## Nb$_{8}$Pd in I4/mmm, no. 139
vdW-DF-cx results
electronic DOS in a window of about ±0.4 eV centered on the Fermi energy: 0.937 states/eV per atom

## Hf2Si in I4/mcm
r²SCAN results
electronic DOS in a window of about ±0.4 eV centered on the Fermi energy: 0.396 states/eV per atom

## La2RhFeSi4 in Pm
PBEsol results
electronic DOS in a window of about ±0.4 eV centered on the Fermi energy: 0.488 states/eV per atom

## ScTaAu$_{8}$ in P4/m, no. 83
LDA (VWN) results
electronic DOS in a window of about ±0.4 eV centered on the Fermi energy: 0.392 states/eV per atom

## Sr$_{3}$YPd$_{4}$ in Cm, no. 8
MS0 results
electronic DOS in a window of about ±0.4 eV centered on the Fermi energy: 0.385 states/eV per atom

## SrMgRh$_{2}$Ge$_{2}$ in P4mm, no. 99
HSEsol results
electronic DOS in a window of about ±0.4 eV centered on the Fermi energy: 0.307 states/eV per atom

## SrPdP in I41md, Cl substituting for P, 1 in 10
HSE06 results
electronic DOS in a window of about ±0.4 eV centered on the Fermi energy: 0.309 states/eV per atom

## WCoPt$_{2}$ in I4/mmm, no. 139, substitutional Hf on the W site, 1 out of 9
r²SCAN+rVV10 results
electronic DOS in a window of about ±0.4 eV centered on the Fermi energy: 0.861 states/eV per atom
spin polarisation near the Fermi level: -37.70 %
total magnetization of the cell: 13.61 μ_B
maximum spin magnetic moment on a single atom: 1.733 μ_B

## Pd3Ag13 in Amm2
HSE06 results
electronic DOS in a window of about ±0.4 eV centered on the Fermi energy: 0.205 states/eV per atom

## Cu$_{3}$AsS$_{4}$ in P$\bar{4}$3m, no. 215, substitutional Se on the S site, 1 out of 16
mBEEF results
electronic DOS in a window of about ±0.4 eV centered on the Fermi energy: 0.359 states/eV per atom

## Sr6Au9Ag3Al10Cd2 in P2, far pair
HSE06 results
electronic DOS in a window of about ±0.4 eV centered on the Fermi energy: 0.393 states/eV per atom

## IrAg$_{2}$Zn$_{5}$ in C2/m, no. 12, neutral Ag antisite on the Ir site, 32-atom host supercell
r²SCAN results
electronic DOS in a window of about ±0.4 eV centered on the Fermi energy: 0.275 states/eV per atom

## MnNiN$_{2}$ in I$\bar{4}$2d, no. 122
rev-vdW-DF2 results
electronic DOS in a window of about ±0.4 eV centered on the Fermi energy: 0.712 states/eV per atom

## W3VS5Se3 in Pm, neutral W-on-Se antisite (site 3 of 3), 24-atom cell
HSE06 results
electronic DOS in a window of about ±0.4 eV centered on the Fermi energy: 0.020 states/eV per atom

## CoCuIn$_{2}$ in P6/mmm, no. 191, substitutional Mg on the In site (next to 6 Cu), 1 out of 18
r²SCAN results
electronic DOS in a window of about ±0.4 eV centered on the Fermi energy: 0.350 states/eV per atom
spin polarisation near the Fermi level: -26.21 %
total magnetization of the cell: 13.18 μ_B
maximum spin magnetic moment on a single atom: 1.652 μ_B

## Ta$_{2}$Nb$_{4}$CN$_{5}$ in P$\bar{6}$m2, no. 187, substitutional Sb on the N site (site 1 of 3), 1 out of 20
SCAN+rVV10 results
electronic DOS in a window of about ±0.4 eV centered on the Fermi energy: 0.285 states/eV per atom